First-principles data

According to HSE06, a chromium-for-titanium substitution (CrTi) in rutile (titanium dioxide) (μ_i = μ_i(pure element) for every species) (remark: a hybrid suits this metal reservoir poorly; not checked against measurements) has a ΔE_f(q = -2) with the Fermi energy at the VBM of 8.16 eV.
At the r2SCAN level, interstitially incorporated Cu in amorphous Ta3N5 (q = +2, E_F = E_g/2 above the VBM, average of the lowest-energy sites of all cells) (remark: not checked against measurements; a learned potential made the glass) shows an insertion energy relative to bulk Cu of -0.11 eV and a solution energy relative to a free Cu atom of -4.00 eV.